{"formula": "amorphous InGaZnO₄ (a-InGaZnO₄)", "case": "Ga atom (bonded to 5 O; 3.94 Å from the defect) at an O vacancy holding one H (charge +1; as H on metal; the missing O was bonded to 1 Ga and 2 Zn; nearest metals Ga at 1.7 Å, Zn at 2.2 Å, Zn at 2.3 Å, Ga at 3.2 Å and Ga at 3.4 Å)", "xc": "HSE06 on r2SCAN geometries", "remark": "such values missed their lab check; a learned potential made the glass", "⁷¹Ga C_Q [MHz]": 26.5}